First-principles data

PBEsol predicts that BaLaPd2P2 [#12] has a volume of 21.9 Å³ per atom.
PBEsol gives the (1 0 0) facet of CaPdAlSi2 [#119] (6.1 Å film) a work function of 4.24 eV.
r2SCAN+rVV10 predicts that a neutral La interstitial (La_i) in La3CuO6 [#36] (40-atom cell, from the pure elements) (remark: doubtful: it includes the strain energy of another functional's geometry) has a defect formation energy of -5.99 eV.
r2SCAN+rVV10 gives Hf2PtSe4Te2 [Cm] an energy of formation of -0.98 eV per atom.
PBEsol gives TiTaGe [#139] a density of states within about 0.2 eV of the Fermi level of 0.578 states/eV per atom.
HSE06 gives a neutral Ge-on-P antisite in NaGeP [P63mc] (24-atom cell) a calculated widest gap near the Fermi level of 0.763 eV and a calculated gap between filled and empty levels of 0.000 eV.
rev-vdW-DF2 predicts that Sc incorporated on the Y sublattice (Sc_Y) in YZr4Ru5 [#123] (1 in 4) (remark: doubtful: it includes the strain energy of another functional's geometry) has a substitution energy of -0.48 eV.
r2SCAN predicts that the (1 1 1) facet of Mn3Rh [#221] (8.2 Å film) (remark: doubtful: it includes the strain energy of another functional's geometry) has a surface energy of 2.43 J/m².
PBEsol+D3(BJ) gives an isolated sheet of InGaSeTe a calculated widest gap near the Fermi level of 0.571 eV and a calculated gap between filled and empty levels of 0.571 eV.
HISS predicts that Se incorporated on the O sublattice (Se_O) (site 2 of 3) in Ba6O5F [#12] (1 in 15) has a density of states within about 0.4 eV of the Fermi level of 0.176 states/eV per atom.
LDA predicts that a neutral S-site vacancy (V_S) (site 4 of 6) in a sheet of TiSnS3Se (36-atom cell, from the pure elements) (remark: doubtful: it includes the strain energy of another functional's geometry) has a defect formation energy of 1.77 eV.
PBEsol gives the (11-20) facet of NaAg2TlSe2 [#164] (8.9 Å film) a surface energy of 0.36 J/m².